Calculated properties

compound, space group, functional, optical index n, birefringence
Na₃Ga₅S₆, C2/m, "r2SCAN, of the electrons alone, at long wavelengths", 2.331, 0.159
BaTa₂O₃(AsO₄)₂, R32, "r2SCAN, of the electrons alone, at long wavelengths", 1.916, 0.064